DFT results

Ir2ZnGa in Fm-3m, neutral Ir-on-Zn antisite, 32-atom cell by DFT-HSE06 → N(E) within ~0.4 eV of EF 0.207 states/eV per atom
WC-type ZrSe in P-6m2, #187, neutral selenium antisite on the zirconium site, 54 atoms per supercell by DFT-r2SCAN → mean radial displacement of the defect's first coordination shell (positive outward) 0.166 angstrom, largest displacement of a host atom 0.477 angstrom